Computed values

formula & symmetry & case & theory & result \\
\hline
LaVO$_2$S & P4/mmm, No. 123 & at 4 GPa & r²SCAN & density of states within about 0.2 eV of the Fermi level 0.406 states/eV per atom; spin polarisation near the Fermi level 79.95 % \\
alpha-Ta$_2$C & P$\bar{3}$m1, No. 164 & at 10 GPa & GGA-PBEsol & density of states within about 0.2 eV of the Fermi level 0.233 states/eV per atom \\
ordered Hf$_{0.5}$Ti$_{0.5}$Te$_2$ & P$\bar{3}$m1, No. 164 & - & r2SCAN+rVV10 & density of states within about 0.2 eV of the Fermi level 0.331 states/eV per atom \\
SnS & P-6m2 & - & GGA-PBE & density of states within about 0.2 eV of the Fermi level 0.214 states/eV per atom; mean Fermi velocity 6.660 10⁵ m/s \\
TiVC2 & R-3m & - & PBEsol+SOC & density of states within about 0.2 eV of the Fermi level 0.409 states/eV per atom; mean Fermi velocity 4.177 10⁵ m/s \\
MnP-type NiSi & - & [010]–[100] shear strain: +1.5% & r2SCAN+rVV10 & density of states within about 0.2 eV of the Fermi level 0.250 states/eV per atom \\
Re$_3$Bi$_2$S$_3$ & P$\bar{6}$2m, No. 189 & - & GGA-PBE & density of states within about 0.2 eV of the Fermi level 0.859 states/eV per atom \\
HfZrN2 & R-3m & - & PW91 & density of states within about 0.2 eV of the Fermi level 0.318 states/eV per atom; mean Fermi velocity 8.496 10⁵ m/s \\